First-principles data

TPSSh predicts that SrO$_{2}$ (No. 62) ((001) plane strained biaxially by +0.8%) has a R at 589 nm of 6.556 %, a 589 nm refractive index of 1.688, an imaginary part of the refractive index at 589 nm of 0.000, a 193 nm refractive index of 1.857 and an imaginary part of the refractive index at 193 nm of 0.136.
DFT (r2SCAN) predicts that BeLiNaGeSe$_{4}$ (No. 82) (ε_[001] = -0.5%, uniaxial) has a reciprocal of the direction-averaged inverse hole effective mass of 0.647 m_e.
hybrid DFT (HSE06) gives V2InN (P63/mmc) (remark: doubtful: it includes the strain energy of another functional's geometry) a formation energy per atom of -0.64 eV/atom.
DFT (PBEsol) predicts that AlIn$_{2}$BP$_{4}$ (No. 38) has a strong-absorption onset (α = 10 μm⁻¹) of 1.945 eV, a R at 589 nm of 36.04 %, a 589 nm refractive index of 3.900, an imaginary part of the refractive index at 589 nm of 0.617, a 193 nm refractive index of 1.224 and an imaginary part of the refractive index at 193 nm of 2.599.
hybrid DFT (HSE06) gives AlGa$_{2}$As$_{2}$P (No. 156) a formation energy per atom of -0.53 eV/atom.
HSE06+D3 gives C$_{7}$H$_{6}$FN$_{3}$O$_{4}$S$_{2}$ (No. 1) (remark: doubtful) a reciprocal of the direction-averaged inverse hole effective mass of 5.894 m_e.
DFT (PBEsol) predicts that Au$_{5}$Co (No. 12) has a theoretical band gap E$_{g}$ of 0.00 eV.
SevenNet-0+D3(BJ) (machine-learned potential) predicts that ReMoTaSe$_{6}$ (No. 8) has a volume per atom of 20.4 Å³/atom.
hybrid DFT (HSE06) gives AlMg$_{2}$Si$_{2}$ (No. 71) (ε = +1.6% along [010], all other strain components zero) a DOS within ~0.2 eV of E$_{F}$ of 0.297 states/eV per atom, a strain energy E$_{s}$ of 2.424 meV/atom and a uniaxial stress σ (positive in tension) of 2.598 GPa.
DFT (r2SCAN) gives beta-W-type InNb$_{3}$ ((001) plane strained biaxially by +1%) a D$_{calc}$ of 8.656 g/cm3, an average nearest-neighbour interatomic distance of 2.715 angstrom, a minimum first-shell coordination distance d$_{min}$ of In of 2.960 angstrom, a d$_{max}$ from In to its first coordination shell of 2.987 angstrom and a strain component in the direction normal to (001) of -0.983 %.
LDA (VWN) gives GaAu$_{2}$Zn (No. 194) (using the MgAu$_{2}$Ga cell parameters) a DOS within ~0.2 eV of E$_{F}$ of 0.206 states/eV per atom.
MACE-MPA-0 (machine-learned potential) predicts that Zn$_{4}$MgSe$_{2}$Te$_{3}$ (No. 160) has a volume per atom of 28.3 Å³/atom.
DFT (PBEsol) gives CuAu-ordered Ga$_{2}$PAs (No. 115) ((001) plane strained biaxially by +2%) a lattice parameter a of 4.001 angstrom, a lattice parameter c of 5.444 angstrom, a D$_{calc}$ of 4.675 g/cm3, an average nearest-neighbour interatomic distance of 2.406 angstrom, a minimum first-shell coordination distance d$_{min}$ of As of 2.448 angstrom and a d$_{max}$ from As to its first coordination shell of 2.448 angstrom.
r²SCAN+D3(BJ) predicts that C5H4N2Se2 (P21/m) (at 1 GPa) has a d$_{max}$ from Se to its first coordination shell of 1.887 angstrom and a volumetric change of -4.822 %.
r²SCAN+D3(BJ) predicts that CO (No. 62) has an average electron effective mass of 1.38 m_e.
hybrid DFT (HSE06) predicts that Ba3SrO4 (Cmmm) has a theoretical smallest valence-to-conduction band gap at the same k-point of 3.388 eV and a reciprocal of the direction-averaged inverse hole effective mass of 0.919 m_e.
hybrid DFT (HSE06) predicts that GaCuBeSe$_{3}$ (No. 9) has a lattice parameter a of 6.682 angstrom, a cell length b of 11.58 angstrom, a lattice parameter c of 6.679 angstrom, a D$_{calc}$ of 5.168 g/cm3, an average nearest-neighbour interatomic distance of 2.283 angstrom and a β (conventional cell) of 109.4 degrees.
DFT (r2SCAN) gives Ga$_{3}$Al$_{3}$S$_{6}$TeSe$_{2}$ (No. 8) ((001) biaxial strain, ε$_{∥}$ = +3%, ε$_{⊥}$ = 0) an average electron effective mass of 0.30 m_e.
DFT (r2SCAN) predicts that BaMoPO6 (P312) has a formation energy per atom of -2.46 eV/atom.
r²SCAN+D3(BJ) gives TiHf$_{2}$S$_{5}$Se (No. 156) a median optical transition energy E$_{med}$ of 3.271 eV.
PET-OMAD-S (machine-learned potential) gives Al$_{3}$Ga$_{3}$InAs$_{7}$ (No. 160) a formation energy per atom of -0.33 eV/atom.
DFT-LDA predicts that TiCaCl$_{6}$ (No. 148) has a formation energy per atom of -2.05 eV/atom.
DFT (r2SCAN) predicts that MoTiAs$_{2}$ (No. 26) (ε_[001] = -2%, uniaxial) has a lattice parameter a of 3.445 angstrom, a cell length b of 6.450 angstrom, a lattice parameter c of 5.979 angstrom, a D$_{calc}$ of 7.342 g/cm3, an average nearest-neighbour interatomic distance of 2.501 angstrom and a minimum first-shell coordination distance d$_{min}$ of Ti of 2.489 angstrom.
DFT (r2SCAN) predicts that AlIn$_{3}$ScN$_{5}$ (No. 160) has a formation energy per atom of -0.66 eV/atom.